Calculated properties

1. Hf2CS MAX phase (P63/mmc): BEEF-vdW density of states within about 0.2 eV of the Fermi level 0.181 states/eV per atom
2. PN₂F₅ (P1): SCAN+rVV10 calculated smallest direct gap 8.145 eV
3. Zn₇S₃SeTe₃ (R3m): PBEsol energy of formation -0.33 eV/atom
4. NiAs-type MgTe (P63/mmc), +4.5% biaxial strain in the (0001) plane, other dimensions held: TPSS hole mass (harmonic mean over directions) 0.270 m_e, energy relative to the unstrained cell 35.38 meV/atom, mean in-plane stress, positive in tension 4.310 GPa
5. Hf4Ru5In (P4/mmm): r2SCAN bulk modulus 203 GPa
6. BaSrHf₂O₆ (P4/mmm): AM05 calculated band gap 3.71 eV
7. MnPt₂Ni₄ (C2/m): PBEsol lattice constant a 8.516 Å, lattice constant b 2.665 Å, lattice constant c 7.552 Å, density 13.20 g/cm³, mean distance to the nearest neighbour 2.491 Å, β of the conventional cell 93.72 °
8. C₆H₃F₃ (C2/c), at a pressure of 1 GPa: LDA mean electron mass 3.22 m_e
9. BaNiPdP4 (I-4m2): rev-vdW-DF2 density of states within about 0.2 eV of the Fermi level 0.378 states/eV per atom
10. CoAg₄Cu₃ (P3m1), (101̄0) biaxial strain, ε = -1.5%: r2SCAN lattice constant c 17.51 Å, density 9.839 g/cm³, mean distance to the nearest neighbour 2.637 Å, shortest distance from Co to its first shell of neighbours 2.708 Å, longest distance from Co to its first shell of neighbours 2.776 Å, strain normal to the (10-10) plane 1.773 %
11. Nb₅Ir₇ (Pmm2), at a pressure of 8 GPa: r2SCAN volume 15.2 Å³/atom
12. Sc₅AgS₈ (F4̄3m), +1% (111) biaxial strain, out-of-plane dimension fixed: HSE06 mean distance to the nearest neighbour 2.518 Å, shortest distance from Sc to its first shell of neighbours 2.480 Å, longest distance from Sc to its first shell of neighbours 2.686 Å
13. gallium sesquisulfide (R3̄c): HSE06 calculated smallest direct gap 1.761 eV; vs experiment: Ga2S3 (Cc): band gap 3.2 eV
14. Hf₅C₄O (R3̄m): PBEsol bulk modulus 236 GPa
15. HfZrCSi (R3m): PBEsol volume 15.5 Å³/atom
16. Ni₂SnSb (P6̄m2), (112̄0) biaxial strain, ε = +2.25%: r2SCAN density of states within about 0.2 eV of the Fermi level 0.499 states/eV per atom, mean Fermi velocity 6.434 10⁵ m/s, energy relative to the unstrained cell 9.097 meV/atom, mean in-plane stress, positive in tension 3.717 GPa
17. PoBiBr (P3m1): rev-vdW-DF2 energy of formation -0.56 eV/atom
18. SrHfSb (I4/mmm): PBEsol density of states within about 0.2 eV of the Fermi level 0.888 states/eV per atom
19. Nb₅CrC₃N₃ (P3m1): HSE06 density of states within about 0.4 eV of the Fermi level 0.309 states/eV per atom
20. 1T-silicon ditelluride (P3̄m1), uniaxial strain ε = -1.5% along [112̄0]: HSE06+D3(BJ) calculated band gap 0.00 eV
21. SrCrPO2 (P4/mmm), at 4 GPa: r2SCAN lattice constant a 3.914 Å, lattice constant c 4.458 Å, density 4.925 g/cm³, mean distance to the nearest neighbour 2.174 Å, mean distance from the Cr site to its 4 nearest neighbours 1.957 Å
22. CsNa2P (Fm-3m): LDA hole mass (harmonic mean over directions) 0.274 m_e, shear modulus (Hill average) 4.70 GPa, Young's modulus (Hill average) 13.29 GPa, elastic constant C11 52.06 GPa, elastic constant C12 12.61 GPa
23. InAl7N2P6 (Pmm2): PET-OMAD-S (machine-learned potential) (remark: without LO-TO splitting) top optical phonon 561 cm-1
24. Cs4MgCdSn2 (C2/m): r2SCAN shear modulus (Hill average) 4.99 GPa, Young's modulus (Hill average) 13.13 GPa, Poisson's ratio (Hill average) 0.314, longitudinal speed of sound in a polycrystal 2.153 km/s, transverse speed of sound in a polycrystal 1.121 km/s